Compound	Case	Theory	Remark	Quadrupole coupling C_Q of ¹¹⁵In [MHz]	Field-gradient asymmetry η
amorphous In-Ga-O with In:Ga = 3:1	In atom (bonded to 4 O; to 5 O without the defect; 2.23 Å from the defect) at an O vacancy (charge 0; the missing O was bonded to 2 In and 1 Ga; nearest metals Ga at 1.6 Å, In at 2.0 Å, In at 2.2 Å, Ga at 3.0 Å and In at 3.5 Å)	DFT (r2SCAN)	such values missed their lab check, which had only other elements; a learned potential made the glass	-218	0.53